An added Al atom (bonded to 5 O at 1.77 to 2.02 Å; 1.5 Å into the orthorhombic Hf0.5Zr0.5O2 from the interface) at an O vacancy with 2 Al in place of Hf and Zr beside it (charge +2; 1.2 Å into the orthorhombic Hf0.5Zr0.5O2 from the interface) in a stack of orthorhombic Hf0.5Zr0.5O2(100) on amorphous SiO2 was studied in HSE06 ΔSCF (remark: atoms' shifts narrowly missed their lab check; one small model of the interface; the alloy is an ordered stand-in), where its core-level Al 2p binding energy (from the valence band maximum of orthorhombic Hf0.5Zr0.5O2, calibrated to one measured line) equals 72.34 eV. An Al atom (bonded to 4 O at 1.76 to 2.04 Å and 1 N at 1.85 Å; bonded to the added N; 2.6 Å into the amorphous Al2O3 from the electrode's outer plane) at N on O's site (1.0 Å outside the electrode's outer plane) in a stack of Mo(110)–amorphous Al<sub>2</sub>O<sub>3</sub>–Mo(110) junction with O added at an areal density of 6.2 nm⁻² was studied in r2SCAN ΔSCF (remark: atoms' shifts narrowly missed their lab check; one small model of the interface; the stack has a lower, rebuilt form; includes a wider rearrangement of the stack; atoms move off their sites; the oxide's binding energies are probably too high), where its Fermi-level-referenced Al 2p binding energy (calibrated with one measured line) equals 74.21 eV. Within r2SCAN ΔSCF on HSE06 geometries, an added Al atom (bonded to 4 N at 1.77 to 2.05 Å; 1.4 Å into the amorphous Si3N4 from the interface) at a Si dangling bond (backed by three N) with Al in place of the Si (charge +2; 1.4 Å into the amorphous Si3N4 from the interface) in a stack of SiO<sub>2</sub> over Si<sub>3</sub>N<sub>4</sub> (remark: atoms' shifts narrowly missed their lab check; one small model of the interface; atoms move off their sites) is found to have an Al 2p peak position (binding energy, amorphous Si<sub>3</sub>N<sub>4</sub> VBM at zero, calibrated to one experimental peak) of 75.60 eV. Within LAK ΔSCF on r2SCAN geometries, an Al atom (bonded to 3 O at 1.75 to 1.79 Å and 1 N at 1.76 Å; 2.4 Å into the amorphous Al2O3 from the electrode's outer plane) in a stack of amorphous Al2O3 between TaN(001) electrodes (remark: atoms' shifts narrowly missed their lab check; one small model of the interface; the stack has a lower, rebuilt form; the oxide's binding energies are probably too high) is found to have a Fermi-level-referenced Al 2p binding energy (calibrated with one measured line) of 75.05 eV.